DFT results

compound; functional; remark; result
F-43m BeSe(100) on C2/c BiVO4(010); r²SCAN+rVV10; -; "work of separation per unit area 1.48 J/m2; shortest interatomic distance across the interface 1.64 Å; potential step due to the interface dipole 0.622 eV"
Sb(0001)/HfO2(101) (tetragonal zirconia structure) stack; r²SCAN+rVV10; this method failed a lab check: a work of adhesion's change between two substrates; "interface separation energy 0.340 J/m2; effective work of adhesion min(W_sep, 2γ_metal) 0.344 J/m2; θc 81.7 deg"
3C-Ag(100)/cubic KMgF3(100); r²SCAN+rVV10; this method failed a lab check: work of separation; work of separation per unit area 0.545 J/m2
orthorhombic PtF4(010)/orthorhombic SrSi6N8(010); r²SCAN+rVV10; -; "work of separation per unit area 4.33 J/m2; shortest interatomic distance across the interface 1.59 Å; potential step due to the interface dipole 2.52 eV"
cubic ZnTe(111)B/trigonal CaCd2As2(0001); r²SCAN+rVV10; -; "work of separation per unit area 0.888 J/m2; shortest interatomic distance across the interface 2.35 Å; potential step due to the interface dipole 0.494 eV"
tetragonal NaMgAs(101)/orthorhombic CsPbBr3(010); r²SCAN+rVV10; -; "work of separation per unit area 0.681 J/m2; shortest interatomic distance across the interface 2.62 Å; potential step due to the interface dipole -1.62 eV"
P63/mmc Be(0001) on P63/mmc BN(0001); r²SCAN+rVV10; this method failed a lab check: work of separation; work of separation per unit area 0.346 J/m2
cubic NdB6(111)/cubic TiN(100); r²SCAN+rVV10; -; "work of separation per unit area 1.17 J/m2; shortest interatomic distance across the interface 1.60 Å; ΔΦ (NdB6 relative to TiN) 1.26 eV"